DFT results

## disilicon dinitride oxide (Cmc2_1), F_O-P_Si complex, C1 geometry, q = 0
DFT-r2SCAN results
bond length F-Si (at the defect): 1.585 Å
net spin moment: 0 μB

## 4H-silicon carbide (P6_3mc), F_C-Sc_Si complex, 4H, q = +2, C1 defect symmetry
HSE06 at r²SCAN's lattice results
bond length F-Si (the shortest at the defect): 1.866 Å

## F-terminated amorphous HfO2 (6.7 F nm⁻²), F atom (bonded to Si) of intact adsorbed SiF4, surface concentration Γ = 0.84 nm⁻²
r²SCAN+rVV10 results
remark: one small patch, and a learned potential made the glass; the surface is metastable, as it has a lower form; a bond of the surface opens
bond length F-Si: 1.58 Å
height above the adsorbate-free surface's top heavy atom: 0.1 Å

## hafnon (hafnium silicate), F_O-Si_Hf complex, C1 geometry, q = 0
RPBE at r²SCAN's lattice results
bond length F-Si (at the defect): 1.632 Å